DFT results

| Formula | Space group | Functional | Result |
|---|---|---|---|
| La5AuTe4 | I4/m | r²SCAN+rVV10 | unscreened Drude ħω_p 1.66 eV; minimum unscreened ħω_p over polarizations 1.12 eV; lowest plasmon energy 10.65 eV; opaque-surface solar absorptance α_sol 57 %; T_vis of a 10 nm film 68 %; spectral width of the hyperbolic regime 0.00 eV |
| intermetallic SrCa2Ga3 | Cmmm | r2SCAN meta-GGA | unscreened Drude ħω_p 5.93 eV; minimum unscreened ħω_p over polarizations 5.69 eV; lowest plasmon energy 11.16 eV; LSPR quality factor −ε′/ε″ (λ = 633 nm) 1.0; opaque-surface solar absorptance α_sol 31 %; T_vis of a 10 nm film 41 % |
| V2As | Cmce | r2SCAN meta-GGA | ρλ along the worst axis 92.8 ×10⁻¹⁶ Ω m² |
| calcium chromium germanide (CaCr6Ge6) | Amm2 | r2SCAN meta-GGA | total magnetic moment per atom 0.0 μB per atom |
| MgHfCo4 | F-43m | r2SCAN meta-GGA | average Bader volume of Mg 5.3 Å3; average Bader volume of Hf 14.5 Å3; average Bader volume of Co 15.0 Å3 |
| intermetallic Au5Ga2Sn2 | C2/m | r2SCAN meta-GGA | average Bader charge of Au -0.58 e; average Bader charge of Ga 0.73 e; average Bader charge of Sn 0.73 e |
| intermetallic SrCa2Ag2Al7 | R-3m | r2SCAN meta-GGA | electric field gradient Vzz at Sr 4.13 ×10²¹ V/m²; EFG asymmetry parameter η at the Sr site 0.00; magnitude of e²qQ/h at the Sr site 30.5 MHz; maximum strontium nuclear quadrupole resonance (NQR) frequency 5.08 MHz; electric field gradient Vzz at Ca -0.09 ×10²¹ V/m²; EFG asymmetry parameter η at the Ca site 0.00 |
| intermetallic RhCu2Zn4 | Cmmm | r2SCAN meta-GGA | NN Cu–Zn separation 2.51 angstrom; NN Rh–Zn separation 2.53 angstrom |
| bismuth vanadium oxide (BiVO3) | P21/c | r²SCAN+U | maximum local spin magnetic moment μ_spin within a sphere 1.54 μ_B; avg. spin splitting (VBM − 1 eV to VBM) 0.044 eV; mean spin-splitting energy over the first 1 eV of the unoccupied bands 0.016 eV |
| SrAg2BS4 | I-42m | r2SCAN meta-GGA | L* (CIELAB colour) 40; a* coordinate in CIELAB color space 6; yellowness (b*) -10; CIELAB chroma C* 12 |
| indium tin fluoride (InSnF3) | P21/m | HSE06 hybrid DFT | calculated minimum direct band gap 2.54 eV; calculated E_gap with SO coupling 2.18 eV; calculated minimum vertical band gap in the presence of SOC 2.52 eV |
| intermetallic Sc2IrAl3 | R-3m | r2SCAN meta-GGA | NN Ir–Al separation 2.61 angstrom; NN Sc–Al separation 3.04 angstrom |